Calculations on the (100) surface of θ-Al2Cu in I4/mcm (12.2 Å film) with PBE yield an electronic density of states near the Fermi level (within about 0.2 eV) of 0.414 states/eV per atom.
Calculations on the (11-20) face of PtCoO2 delafossite (film 8.4 angstroms in thickness) with PBEsol yield an electronic density of states near the Fermi level (within about 0.2 eV) of 0.526 states/eV per atom.
Calculations on Lu2Pd2In in P4/mbm with SCAN (remark: doubtful) yield an electronic density of states near the Fermi level (within about 0.2 eV) of 0.496 states/eV per atom.
With r²SCAN, we obtain for the (100) face of Zr4AgCu in C2/m (film 17.1 angstroms in thickness) an electronic density of states near the Fermi level (within about 0.2 eV) of 0.978 states/eV per atom.
With LDA, we obtain for the (11-20) face of Pb3Si5 in R3m (film 10.7 angstroms in thickness) an electronic density of states near the Fermi level (within about 0.2 eV) of 0.312 states/eV per atom.
With WC, we obtain for the (111) surface of NiAg3 in Pm-3m (11.3 Å film) (remark: doubtful) an electronic density of states near the Fermi level (within about 0.2 eV) of 0.524 states/eV per atom.
Calculations on the (010) face of Pt2NiCd in C2/m (film 6.9 angstroms in thickness) with PBE yield an electronic density of states near the Fermi level (within about 0.2 eV) of 1.391 states/eV per atom.
With PBEsol+D3, we obtain for the (110) face of tin monophosphide in I4mm (film 8.1 angstroms in thickness) (remark: doubtful) an electronic density of states near the Fermi level (within about 0.2 eV) of 0.557 states/eV per atom.
With LDA, we obtain for α-TiCl3 in R-3 an electronic density of states near the Fermi level (within about 0.2 eV) of 0.596 states/eV per atom, a spin polarization ratio near the Fermi energy of 95.73 % and a max. atomic spin moment m_s of 0.992 μB.
With PBE+D3(BJ), we obtain for a sheet of VSe2 in P-3m1 (4 layers) (remark: not the ground state) an electronic density of states near the Fermi level (within about 0.2 eV) of 0.650 states/eV per atom, a spin polarization ratio near the Fermi energy of -2.83 % and a max. atomic spin moment m_s of 0.446 μB.
Calculations on the (100) face of PtPdSi in I-4m2 (film 10.1 angstroms in thickness) with LDA yield an electronic density of states near the Fermi level (within about 0.2 eV) of 0.350 states/eV per atom.
Calculations on rutile vanadium(IV) oxide in P4_2/mnm with PBEsol yield an electronic density of states near the Fermi level (within about 0.2 eV) of 0.502 states/eV per atom, a spin polarization ratio near the Fermi energy of 82.17 % and a max. atomic spin moment m_s of 0.794 μB.
Calculations on the (101) face of LaFeSi in P4/nmm (film 10.5 angstroms in thickness) with PBEsol (remark: doubtful) yield an electronic density of states near the Fermi level (within about 0.2 eV) of 0.958 states/eV per atom.
With PBE, we obtain for the (001) face of Ta3V2C5 in Immm (film 23.0 angstroms in thickness) an electronic density of states near the Fermi level (within about 0.2 eV) of 0.523 states/eV per atom.
With PBEsol, we obtain for the (100) surface of CeCo2Si2 in I4/mmm (5.8 Å film) (remark: doubtful) an electronic density of states near the Fermi level (within about 0.2 eV) of 1.760 states/eV per atom.
With r²SCAN, we obtain for the (100) face of LaCo2Ge2 in I4/mmm (film 8.0 angstroms in thickness) an electronic density of states near the Fermi level (within about 0.2 eV) of 0.619 states/eV per atom.
Calculations on a 2D form of Zr3TaSe8 in P2/m (2-layer stack) with r²SCAN+rVV10 yield an electronic density of states near the Fermi level (within about 0.2 eV) of 0.285 states/eV per atom.
With PBEsol, we obtain for the (11-20) surface of AuAg in P-6m2 (10.1 Å film) (remark: doubtful) an electronic density of states near the Fermi level (within about 0.2 eV) of 0.261 states/eV per atom.
Calculations on the (010) face of CGeSi4 in Imm2 (film 7.2 angstroms in thickness) with rev-vdW-DF2 yield an electronic density of states near the Fermi level (within about 0.2 eV) of 0.221 states/eV per atom.
With PBEsol, we obtain for the (010) face of Fe6Co5Ni in Cmmm (film 5.9 angstroms in thickness) an electronic density of states near the Fermi level (within about 0.2 eV) of 0.973 states/eV per atom, a spin polarization ratio near the Fermi energy of -55.60 % and a max. atomic spin moment m_s of 2.844 μB.
Calculations on the (010) face of Mo3Al in Immm (film 4.4 angstroms in thickness) with PW91 yield an electronic density of states near the Fermi level (within about 0.2 eV) of 1.165 states/eV per atom.
With r²SCAN, we obtain for a (0001) film of WSi2 (about 9 Å thick, with Cu for the outermost Si) an electronic density of states near the Fermi level (within about 0.2 eV) of 0.671 states/eV per atom.
With LDA, we obtain for a film, in (100) orientation, of CoNiSi4 (≈8-Å-thick layer, film plane {110} in the underlying cubic frame, outermost Co exchanged for Ir) an electronic density of states near the Fermi level (within about 0.2 eV) of 0.329 states/eV per atom.
With PBE, we obtain for the (010) face of Ca2AgZn in Amm2 (film 8.1 angstroms in thickness) an electronic density of states near the Fermi level (within about 0.2 eV) of 0.694 states/eV per atom.